Simulation summary

Crystal & Case & Theory & Remark & Ground-state Bader charge of Zr [e] & Zr Bader charge (core-hole state, incl. hole charge) [e] \\
\hline
hydroxyl-covered monoclinic ZrO$_{2}$($\bar{1}$11) with a bridging OH density of 4.5 × 10¹⁴ cm⁻² & surface Zr atom (bonded to 6 O, and to O of the adsorbate; 1.6 Å below the adsorbate-free surface's top heavy atom) beside intact adsorbed CO2, 0.75 nm⁻² coverage & r2SCAN on r2SCAN+rVV10 geometries & a bond of the surface opens & 2.65 & 2.71 \\